DFT results

At the harmonic transition-state theory on RPBE//rev-vdW-DF2 level, the reaction CH3CH2OH* → CH3CH2O* + H* on Mo(110) precovered with 4.5 N(CH3)2 per nm² (1.12 nm² cell) (remark: the layer rearranges into a higher form than its reference, and a lower one may exist; any barrier to entering the layer is left out) shows a log10(reaction probability per collision from the gas) at 300 °C, site blocking by the layer ignored of -13.0.

At the harmonic transition-state theory on rev-vdW-DF2 level, the loss of one H atom from adsorbed CH3OH to the Ru(0001) surface, leaving CH2OH* and H*, at a PF3 precoverage of 2.9 per nm² (surface cell area 1.02 nm²) (remark: this method missed its lab check on clean surfaces' barriers; any barrier to entering the layer is left out) shows a log10(reaction probability per collision from the gas) at 300 °C, site blocking by the layer ignored of -1.4.